Task: estimate the HSE06-D3//r2SCAN+rVV10 result for MeOH adsorbed on hydroxylated monoclinic ZrO2(001), with 7.5 bridging OH per nm² (coverage 0.93 per nm², intact) (remark: not checked against measurements).
Answer: electronic adsorption energy ΔE_ads, exothermic negative -0.98 eV

Q: What does HSE06 give for the H-C pair (Hᵢ–C_B) in c-BN (charge -1, spin 1/2, about Cs symmetry, nucleus: C with 1 H at 1.03 Å and 2 N at 1.44 Å, part of the defect and with the most spin) (remark: this charge is never the stable one)?
A: The smallest-magnitude principal value of the ¹³C hyperfine tensor is 516 MHz, the middle principal component of the carbon-13 HFC tensor (ordered by magnitude) is 526 MHz, the ¹³C hyperfine tensor eigenvalue with the largest absolute value is 652 MHz and the part of the ¹³C hyperfine constant a_iso due to core-electron spin polarization is -39.8 MHz.

Task: estimate the rev-vdW-DF2 result for the step in which adsorbed Pt(CH₃)F₅ and adsorbed H react to give adsorbed PtF₅ and adsorbed CH₄ on Pt(111) (remark: this method missed its lab check; the saddle is only one stage's, and another may be higher; DFT didn't follow the whole path).
Answer: activation energy Ea (reference: reactants adsorbed separately) 1.82 eV

Q: What does r2SCAN give for an O vacancy (charge 0) in amorphous In-Ga-Zn oxide (In:Ga:Zn = 3:1:2) (remark: not checked against measurements; a learned potential made the glass; with the core hole its sign may differ; some sites may ionize in a larger cell; some sites include a lasting rearrangement of the glass)?
A: The O 1s core-level shift ΔEB in the initial-state approximation, averaged over all O within 4 Å of the defect and referenced to those atoms without the defect (mean value for 24 sites) is 0.01 eV, the minimum over 24 defect sites of the mean initial-state O 1s core-level binding-energy shift of O atoms within 4 Å of the defect, relative to the same atoms without the defect is -0.22 eV, the initial-state chemical shift of the O 1s binding energy (average for neighbouring O atoms up to 4 Å from the defect, relative to their own defect-free values, upper end of the range over 24 sites) is 0.17 eV and the scatter (1σ) of the initial-state O 1s binding-energy shift among 24 sites, each averaged over the O within 4 Å of the defect, relative to the same atoms without it is 0.10 eV.

Q: What does harmonic transition-state theory on optB88-vdW//rev-vdW-DF2 give for the reaction Co(EtCp)2* → Co(EtCp)* + (EtCp)* on Si-terminated CoSi2(111) precovered with 4.7 I per nm² (1.49 nm² cell) (remark: the same calculation in rev-vdW-DF2 missed its lab check on clean surfaces' barriers; DFT didn't follow the whole path; may be too fast, as any rise to the separated fragments isn't counted)?
A: The common logarithm of the reaction probability per surface collision from the gas phase at 300 °C, layer blocking not included is -11.0.

Q: What does r2SCAN+rVV10 give for Sn-doped monoclinic ZrO₂ (P21/c) with 6.25% of cation sites substituted (clamped to the polar phase's (111) plane at -2% biaxial strain, in its own lowest orientation, one quasi-random Zr30Sn2O64 cell) (remark: the monoclinic phase is strongly distorted)?
A: The cell volume divided by the number of cation sites is 34.79 Å3 and the (σxx + σyy)/2 with z along the plane normal, tensile positive is -3.1 GPa.

Q: What does TASK on r2SCAN geometries give for GaN (P63mc) with Zr on 6.25% of the Ga sites (2.7×10²¹ cm⁻³) (periodic array of neutral dopants, at the undoped r2SCAN lattice, no spin-orbit coupling) (remark: not checked against measurements; dopant states pin the Fermi level, so the carrier count is an estimate)?
A: The projection of the CBM state onto Zr is 0.8 % and the exchange splitting of the conduction band minimum (minority minus majority spin) is 0.038 eV.

Task: estimate the HSE06 result for a Si vacancy near the interface of Al2O3 on 4H-SiC(0001) (3.3 Å into the 4H-SiC from interface 1, the Si face, (0001), of 4H-SiC against Al2O3, at a site bonded to 4 C) (remark: one site in one model; one charge is only metastable; this method missed its lab check).
Answer: vertical (-3 → -4) level relative to the valence band maximum of 4H-SiC 3.69 eV, E_rel (q: -3 → -4, after the vertical transition) 0.42 eV, vertical (-4 → -3) level relative to the valence band maximum of 4H-SiC 2.85 eV, E_rel (q: -4 → -3, after the vertical transition) 0.42 eV and mass-weighted atomic displacement on charge capture or emission, ΔQ (-3/-4) 1.0 amu^½ Å

Task: estimate the PBEsol result for Sc/Cl co-substituted rutile TiO₂ (1 Ti-site Sc and 1 O-site Cl per 16 f.u.) (lowest arrangement found, stress-free, space group Cm, the ideal rutile cell's axes a ≤ b, single domain at 0 K and fixed strain) (remark: the same calculation in r2SCAN+rVV10 missed its lab check; the rutile cell can't hold a distortion that may lower it; the cell is polar, so this may be a frozen ferroelectric's response; undoped rutile TiO2 comes out much too soft).
Answer: orientationally averaged static dielectric constant 150, total (electronic + ionic) dielectric constant along a 143, static permittivity εb 143 and static εr along c 165

Task: estimate the HSE06 result for the C_Si–H complex near the Si(001)/HfO₂ interface (3.2 Å into the Si from interface 1, the upper (001) face of Si against HfO2) (remark: one site in one model; a metastable level; this method missed its lab check).
Answer: ε(0/-1) − E_VBM, Si 0.66 eV

Q: What does r2SCAN give for a Zn atom (bonded to 4 O; 3.96 Å from the defect) at interstitial H (charge -1; as H on metal; nearest metals Ga at 1.6 Å, Zn at 2.2 Å, Ga at 2.5 Å, Zn at 2.9 Å and Zn at 3.0 Å) in amorphous oxide of Ga and Zn in the atomic ratio 1:1 (remark: such values missed their lab check; a learned potential made the glass; usually not the lowest form at this charge)?
A: The C_Q (e²qQ/h) of ⁶⁷Zn is -14.0 MHz and the ηQ is 0.45.

Q: What does harmonic transition-state theory on RPBE//rev-vdW-DF2 give for the reaction Mo(C6H6)(CO)3* → Mo(C6H6)(CO)2* + CO* on Mo(110) precovered with 11.4 H per nm² (1.75 nm² cell) (remark: the barrier may be too high, as the path starts above the reactants' lowest state; only an estimate, as no saddle converged; may be too fast, as any rise to the separated fragments isn't counted)?
A: The log10 k_fwd (s⁻¹) at 200 °C is 3.9, the log10 k_fwd (s⁻¹) at 300 °C is 5.5, the log10 k_fwd (s⁻¹) at 400 °C is 6.6 and the common logarithm of the reaction probability per surface collision from the gas phase at 300 °C, layer blocking not included is -0.2.